crystal & space group & method & remark & result \\
\hline
La2Ru2Zn2C & C2/m & DFT (r2SCAN) & - & elastic constant (C46) -0.6 GPa \\
LiSr$_2$(CN$_2$)I$_3$ & Fd$\bar{3}$m & DFT (r2SCAN) & - & elastic constant (C11) 64.3 GPa; elastic constant (C12) 23.0 GPa; elastic constant (C44) 14.0 GPa \\
CaIrPd & Imma & DFT (r2SCAN) & - & elastic constant (C11) 267 GPa; elastic constant (C12) 96.6 GPa; elastic constant (C13) 127 GPa; elastic constant (C22) 197 GPa; elastic constant (C23) 93.5 GPa; elastic constant (C33) 189 GPa \\
Ca$_5$Pt$_2$Sb & I4/mcm & DFT (r2SCAN) & - & elastic constant (C11) 77.2 GPa; elastic constant (C12) 34.1 GPa; elastic constant (C13) 32.3 GPa; elastic constant (C33) 47.9 GPa; elastic constant (C44) 25.4 GPa; elastic constant (C66) 25.6 GPa \\
Ba$_2$Sn$_3$Sb$_6$ & Pnma & r2SCAN+rVV10 & - & elastic constant (C11) 66.4 GPa; elastic constant (C12) 24.1 GPa; elastic constant (C13) 15.8 GPa; elastic constant (C22) 77.9 GPa; elastic constant (C23) 23.5 GPa; elastic constant (C33) 44.0 GPa \\
WF5 & C2/c & r2SCAN+U+rVV10 & - & elastic constant (C46) -3.3 GPa \\
MgB$_2$S$_4$O$_{16}$ & C2/c & DFT (r2SCAN) & - & elastic constant (C46) 4.2 GPa \\
MgMnGa4Se8 & C2 & r2SCAN+rVV10 & - & elastic constant (C11) 69.6 GPa; elastic constant (C12) 35.4 GPa; elastic constant (C13) 15.4 GPa; elastic constant (C22) 60.4 GPa; elastic constant (C23) 35.4 GPa; elastic constant (C33) 69.6 GPa \\
Y3Mg3CuGaAl & P-6 & DFT (r2SCAN) & - & elastic constant (C11) 108 GPa; elastic constant (C12) 30.4 GPa; elastic constant (C13) 49.4 GPa; elastic constant (C33) 94.4 GPa; elastic constant (C44) 63.5 GPa \\
Ca$_2$MnPt$_4$Ge$_3$ & P$\bar{4}$m2 & DFT (r2SCAN) & elastically unstable & elastic constant (C11) 143 GPa; elastic constant (C12) 72.0 GPa; elastic constant (C13) 118 GPa; elastic constant (C33) 164 GPa; elastic constant (C44) 40.1 GPa; elastic constant (C66) -7.0 GPa \\
Li2EuSiO4 & P3121 & DFT (r2SCAN) & - & elastic constant (C11) 172 GPa; elastic constant (C12) 55.2 GPa; elastic constant (C13) 56.9 GPa; elastic constant (C33) 203 GPa; elastic constant (C44) 62.4 GPa; elastic constant (C14) 8.2 GPa \\
Ba$_2$Mg$_3$H$_{10}$ & C2/m & DFT (r2SCAN) & - & elastic constant (C11) 84.4 GPa; elastic constant (C12) 17.1 GPa; elastic constant (C13) 29.0 GPa; elastic constant (C22) 87.8 GPa; elastic constant (C23) 30.1 GPa; elastic constant (C33) 52.9 GPa \\
Cu$_2$MgTiS$_4$ & I$\bar{4}$2m & DFT (r2SCAN) & - & elastic constant (C11) 99.4 GPa; elastic constant (C12) 71.5 GPa; elastic constant (C13) 66.0 GPa; elastic constant (C33) 93.5 GPa; elastic constant (C44) 26.0 GPa; elastic constant (C66) 33.3 GPa \\
Ti$_2$GaAl$_2$ & P4/m & DFT (r2SCAN) & - & elastic constant (C11) 222 GPa; elastic constant (C12) 67.7 GPa; elastic constant (C13) 77.0 GPa; elastic constant (C33) 186 GPa; elastic constant (C44) 115 GPa; elastic constant (C66) 73.7 GPa \\
Ni$_3$FeSe$_4$ & P$\bar{4}$3m & DFT (r2SCAN) & - & elastic constant (C11) 77.3 GPa; elastic constant (C12) 28.0 GPa; elastic constant (C44) 16.8 GPa \\
La$_2$NiSn$_6$ & Amm2 & DFT (r2SCAN) & - & elastic constant (C11) 105 GPa; elastic constant (C12) 43.6 GPa; elastic constant (C13) 37.2 GPa; elastic constant (C22) 122 GPa; elastic constant (C23) 36.5 GPa; elastic constant (C33) 128 GPa \\